Calculated properties

bare Ru(0001), surface Ru atom (bonded to 9 Ru, and to O of the adsorbate; 0.1 Å above the adsorbate-free surface's top heavy atom; one of 2 alike) beside intact adsorbed (3-aminopropyl)triethoxysilane, coverage 0.63 per nm² by PBEsol ΔSCF on r2SCAN+rVV10 geometries (remark: its lab check passed, but had no case like this) => binding energy of the Ru 3d5/2 photoemission line (zero at the Fermi level, calibrated using one measured line) 279.79 eV, ruthenium 3d5/2 core-electron binding energy shift (ΔCEBE) from the same level in the substrate -0.21 eV